First-principles data

TiNbMo4Ru2 in R-3m by PET-MAD-S 1.6 (machine-learned potential) -> bulk modulus B 193 GPa
Pt₅Al in P4/mmm, no. 123 by DFT-PBEsol -> second-order elastic constant C33 331.1 GPa, second-order elastic constant C44 83.21 GPa, Poisson's ratio (Voigt–Reuss–Hill average) 0.374, polycrystalline longitudinal sound velocity 4.330 km s⁻¹, polycrystalline transverse sound velocity 1.944 km s⁻¹, Debye characteristic temperature from elastic data 266.4 K
Sr₂Cu₄AlGe₃ in C222, no. 21, Pd dopant on a Cu site (Pd_Cu) (site 3 of 3), substituted fraction x = 1/12 by DFT-HSE06 -> substitution energy E_sub -1.37 eV
Ni₃In in P6₃/mmc, no. 194 by HSE03 -> electronic density of states near the Fermi level (within about 0.4 eV) 0.405 states/eV per atom, maximum local spin moment 0.663 μ_B
Ta₃As in P1, no. 1, neutral C interstitial (Cᵢ), periodic cell with 32 atoms by rev-vdW-DF2 -> electronic density of states near the Fermi level (within about 0.4 eV) 0.574 states/eV per atom
Z phase (NbCrN), Cu dopant on a Cr site (Cu_Cr), substituted fraction x = 1/8 by DFT-PBEsol -> substitution energy E_sub 1.68 eV
MnVSn₂Se₈ in P1̄, no. 2 by DFT-r2SCAN (remark: not the ground state) -> electronic density of states near the Fermi level (within about 0.4 eV) 0.409 states/eV per atom, spin polarization P close to the Fermi level 48.54 %, maximum local spin moment 3.501 μ_B
AlPSe₃ in C2/m, no. 12, neutral Se-on-P antisite (Se_P), periodic cell with 30 atoms by DFT (LDA) (remark: doubtful) -> net magnetic moment of the simulation cell (spin only) 0.000 μ_B, maximum local spin moment 0.000 μ_B
Y2ScTe2 in P4/mbm by DFT-PBEsol -> computed VBM–CBM gap 0.00 eV
Co₃Ni₂ in R3̄m, no. 166, (101̄1) slab, 8.5 Å thick film by GAM -> electronic density of states near the Fermi level (within about 0.2 eV) 1.189 states/eV per atom, spin polarization P close to the Fermi level -76.09 %, maximum local spin moment 1.915 μ_B
ZrTa2Ir9 in P4/mmm, neutral Ir vacancy (site 4 of 4), 24-atom cell by r2SCAN+SOC -> electronic density of states near the Fermi level (within about 0.4 eV) 0.581 states/eV per atom
Ga₅NPAs₃ in Cm, no. 8 by DFT-PBEsol (remark: without LO-TO splitting) -> highest Γ-point phonon frequency 562 cm⁻¹
ZrSnSe₄ in P2₁/m, no. 11, sheet, 2-layer stack by TASK -> direction-averaged hole mass mh (harmonic mean) 0.333 m_e
W4Ta7Mo5 in P-43m by optB88-vdW -> ΔEf -0.14 eV/atom
MnPd2O6 in P-31m by DFT-HSE06 -> maximum local spin moment 2.831 μ_B
Ta₁₂GeSe₂₃ in P31m, no. 157 by r2SCAN+D3(BJ) -> electronic density of states near the Fermi level (within about 0.4 eV) 0.626 states/eV per atom